First-principles data

| Formula | Space group | Case | Method | Result |
|---|---|---|---|---|
| SrHg2ZnTe4 | I-42m | element: Sr | a learned potential, harmonic, on a structure that the potential relaxed and DFT didn't | MLIP-predicted lowest ω<sub>opt</sub>(Γ) (< 0 if imaginary) 15 cm-1; highest Γ-point phonon frequency without LO-TO splitting (machine-learning potential) 184 cm-1; minimum phonon frequency over cell-doubling q-points with a machine-learned interatomic potential (negative values denote imaginary frequencies) -13 cm-1; most negative phonon frequency (MLIP, 0 if no imaginary modes) -14 cm-1; phonon ω<sub>max</sub> (MLIP) 194 cm-1 |
| Ag<sub>2</sub>HgF<sub>4</sub> | P4<sub>3</sub>2<sub>1</sub>2 | - | a learned potential, harmonic, on a structure that the potential relaxed and DFT didn't | MLIP-predicted lowest ω<sub>opt</sub>(Γ) (< 0 if imaginary) 6 cm-1; highest Γ-point phonon frequency without LO-TO splitting (machine-learning potential) 465 cm-1; minimum phonon frequency over cell-doubling q-points with a machine-learned interatomic potential (negative values denote imaginary frequencies) 9 cm-1; most negative phonon frequency (MLIP, 0 if no imaginary modes) 0 cm-1; phonon ω<sub>max</sub> (MLIP) 493 cm-1; MLIP-predicted mean phonon wavenumber 168 cm-1 |